Computed values

[DFT-r2SCAN] Cd4S3Se [Pm]: energy relative to the Pmn21 order = 2.123 meV/atom